DFT results

CsCrIBr2 (P4/mmm); r2SCAN+U+rVV10; enthalpy of formation: -1.29 eV per atom
Cd2Gd (P6/mmm, hexagonal); r2SCAN meta-GGA; D_calc: 8.59 g cm⁻³; ΔE vs. competing phases: -47 meV per atom; cohesive energy Ec: 2.42 eV per atom; density of states at the Fermi energy: 0.61 per eV per atom
Cs3AsS3 (P213, cubic); HSEsol; atomic volume: 37.1 Å³ per atom
D011 nickel trialuminide; DFT (PBE); net magnetic moment μ: 0.00 μB per atom
V2ScGeB4 (P3m1, trigonal); r2SCAN meta-GGA; net magnetic moment μ: 0.00 μB per atom
clinopyroxene MgCaGe2O6; r2SCAN meta-GGA; D_calc: 4.28 g cm⁻³; ΔE vs. competing phases: -18 meV per atom; cohesive energy Ec: 5.32 eV per atom
InLiK (I-42m, tetragonal); r2SCAN meta-GGA; D_calc: 2.87 g cm⁻³; ΔE vs. competing phases: 55 meV per atom; cohesive energy Ec: 1.82 eV per atom
Ti6Cd13LiCl38 (P1, triclinic); r2SCAN+U+rVV10; D_calc: 3.68 g cm⁻³; ΔE vs. competing phases: 36 meV per atom; density of states at the Fermi energy: 0.10 per eV per atom